| crystal | symmetry | theory | remark | result |
|---|---|---|---|---|
| NbWO4 | Cmmm | DFT-PBE | - | density of states within about 0.2 eV of the Fermi level 0.519 states/eV per atom; shear modulus (Hill average) 121.2 GPa; Young's modulus (Hill average) 314.4 GPa; Poisson's ratio (Hill average) 0.297; longitudinal speed of sound in a polycrystal 7.197 km/s; transverse speed of sound in a polycrystal 3.871 km/s |
| Li2N2S3O3 | C2 | DFT (LDA) | doubtful: the gap is so narrow that the bands may be inverted | mean electron mass 1.15 electron masses |